Calculated properties

CaLa2As2 [P4/mbm]
functional: r²SCAN+rVV10
normalized first moment of the occupied As 4p projected density of states about EF: -2.62 eV